Simulation summary

half-Heusler LiCdP | HSE06 | calculated direct gap Eg^dir: 1.41 eV [experiment: band gap = 1.3 eV (half-Heusler)]
ThReCN₂ [P4/mmm] | r²SCAN+rVV10 | ρ: 12.33 g/cm3 | cohesive energy (E_coh): 6.92 eV/atom | DOS at EF: 0.262 per eV per atom
Tl₂PbS₂ [P3̄m1] | HSE06 | calculated VBM–CBM gap: 0.26 eV
BiPa₂SbO₈ [I4̄m2] | r²SCAN | net magnetic moment μ: 0.00 μB per atom
BaAu₂Sb₂ [P4/nmm] | r²SCAN | atomic volume: 26.9 Å³ per atom
NaAuSe [Cmcm] | HSE06 | calculated direct gap Eg^dir: 2.89 eV
MoH [Fm3̄m] | r²SCAN | ρ: 9.20 g/cm3 | E_compound − E_competing phases: 61 meV/atom | DOS at EF: 0.47 per eV per atom
ScAl(PO₄)₂ [I4̄m2] | r²SCAN | E_f: -2.85 eV/atom
LiLaSb2 [P21/m] | r²SCAN | E_f: -1.06 eV/atom
LiTaO₂ [R3m] | GGA-PBEsol | atomic volume: 9.5 Å³ per atom
Cs2Te3 [Cmc21] | r²SCAN+rVV10 | net magnetic moment μ: 0.00 μB per atom
ordered Ga₀.₅Al₀.₅As [R3m] | r²SCAN+rVV10 | ρ: 4.53 g/cm3 | E_compound − E_competing phases: 2 meV/atom | cohesive energy (E_coh): 3.75 eV/atom